{"formula": "chalcopyrite AgAlSe2", "sg": "I-42d", "xc": "r²SCAN+rVV10", "computed Kane energy EP of the lowest direct interband transition [eV]": 2.64, "computed absorption onset relative to the band gap [eV]": 0.25}
{"formula": "Cs2CuVS4", "sg": "Fddd", "xc": "r²SCAN+rVV10", "computed Kane energy EP of the lowest direct interband transition [eV]": 0.02}
{"formula": "B1 barium oxide", "case": "gap: HSE06, wavelength: 589, thickness: 500", "xc": "r²SCAN+rVV10", "computed Kane energy EP of the lowest direct interband transition [eV]": 0.00}
{"formula": "ordered KMg0.5Cd0.5P", "sg": "Ibam", "xc": "r²SCAN+rVV10", "computed Kane energy EP of the lowest direct interband transition [eV]": 2.50, "computed absorption onset relative to the band gap [eV]": 0.14}
{"formula": "Cs3BAs2", "sg": "C2/c", "xc": "r²SCAN+rVV10", "computed Kane energy EP of the lowest direct interband transition [eV]": 0.91}
{"formula": "GeAsTe3", "sg": "R-3", "xc": "r²SCAN+rVV10", "computed Kane energy EP of the lowest direct interband transition [eV]": 0.98, "computed absorption onset relative to the band gap [eV]": 0.39}
{"formula": "YScS3", "sg": "Cmcm", "case": "gap: HSE06, wavelength: 589, thickness: 500", "xc": "DFT-PBEsol", "computed Kane energy EP of the lowest direct interband transition [eV]": 0.00}
{"formula": "indium(III) bromide", "sg": "C2/m", "xc": "r²SCAN+rVV10", "computed Kane energy EP of the lowest direct interband transition [eV]": 1.48}
{"formula": "Hg3BO3", "sg": "R-3c", "xc": "DFT-r2SCAN", "computed Kane energy EP of the lowest direct interband transition [eV]": 0.04}
{"formula": "RbKP3", "sg": "Fmmm", "xc": "r²SCAN+rVV10", "computed Kane energy EP of the lowest direct interband transition [eV]": 0.03}
{"formula": "K4ZnPF3", "sg": "P6_3/mmc", "xc": "r²SCAN+rVV10", "computed Kane energy EP of the lowest direct interband transition [eV]": 0.95}
{"formula": "zinc silicate phase II", "case": "gap: HSE06, wavelength: 589, thickness: 500", "xc": "DFT-r2SCAN", "computed Kane energy EP of the lowest direct interband transition [eV]": 0.00}
{"formula": "LiSbSe2", "sg": "Cm", "xc": "r²SCAN+rVV10", "computed Kane energy EP of the lowest direct interband transition [eV]": 3.39, "computed absorption onset relative to the band gap [eV]": 0.01}
{"formula": "Mg2TiS4", "sg": "Cmmm", "xc": "DFT-r2SCAN", "computed Kane energy EP of the lowest direct interband transition [eV]": 0.74, "computed absorption onset relative to the band gap [eV]": 0.04}
{"formula": "silver tetraiodomercurate", "sg": "I-4", "xc": "r²SCAN+rVV10", "computed Kane energy EP of the lowest direct interband transition [eV]": 3.15}
{"formula": "KGa2I3Br4", "sg": "P1", "case": "gap: HSE06, wavelength: 589, thickness: 500", "xc": "r²SCAN+rVV10", "computed Kane energy EP of the lowest direct interband transition [eV]": 1.40}
{"formula": "Lu2CCl2", "sg": "R-3m", "xc": "r²SCAN+D4", "computed Kane energy EP of the lowest direct interband transition [eV]": 1.48, "computed absorption onset relative to the band gap [eV]": 0.14}
{"formula": "TiSb2O5", "sg": "Pbcn", "xc": "DFT-r2SCAN", "computed Kane energy EP of the lowest direct interband transition [eV]": 0.00}
{"formula": "Ba2CdSe3", "sg": "Pnma", "xc": "DFT-r2SCAN", "computed Kane energy EP of the lowest direct interband transition [eV]": 1.85}
{"formula": "Cs2PtSb2", "sg": "Cmcm", "xc": "r²SCAN+rVV10", "computed Kane energy EP of the lowest direct interband transition [eV]": 0.21, "computed absorption onset relative to the band gap [eV]": 0.09}
{"formula": "lead titanate", "sg": "R3m", "case": "gap: HSE06, wavelength: 589, thickness: 500", "xc": "r²SCAN+rVV10", "computed Kane energy EP of the lowest direct interband transition [eV]": 0.18}
{"formula": "CaCdO2", "sg": "P4/mmm", "xc": "DFT-r2SCAN", "computed Kane energy EP of the lowest direct interband transition [eV]": 2.44}
{"formula": "Cs2Pd3S4", "sg": "Fmmm", "xc": "r²SCAN+rVV10", "computed Kane energy EP of the lowest direct interband transition [eV]": 0.25}
{"formula": "Ca2PI", "sg": "R-3m", "xc": "DFT-r2SCAN", "computed Kane energy EP of the lowest direct interband transition [eV]": 0.95}